{"formula": "YKFr2Cl6", "sg": "P-3m1, no. 164", "xc": "r²SCAN0", "net spin moment [μ_B/atom]": 0.00}
{"formula": "Be2AsO2", "sg": "P3, no. 143", "xc": "r²SCAN+rVV10", "net spin moment [μ_B/atom]": 0.00}
{"formula": "GaIn2Ni3", "sg": "P6/mmm, no. 191", "xc": "r2SCAN meta-GGA", "net spin moment [μ_B/atom]": 0.00}
{"formula": "Au3In3P4", "sg": "R3m", "xc": "r²SCAN+rVV10", "net spin moment [μ_B/atom]": 0.00}
{"formula": "Ra2OSe", "sg": "Pmmn, no. 59", "xc": "r2SCAN meta-GGA", "net spin moment [μ_B/atom]": 0.00}
{"formula": "PbY3B", "sg": "Pm-3m, no. 221", "xc": "r2SCAN meta-GGA", "net spin moment [μ_B/atom]": 0.00}
{"formula": "RhCeSb", "sg": "Pnma, no. 62", "xc": "DFT (PBE)", "net spin moment [μ_B/atom]": 0.00}
{"formula": "Y2Co2GeC", "sg": "Immm", "xc": "r2SCAN meta-GGA", "remark": "the magnetic order is undecided", "net spin moment [μ_B/atom]": 0.00}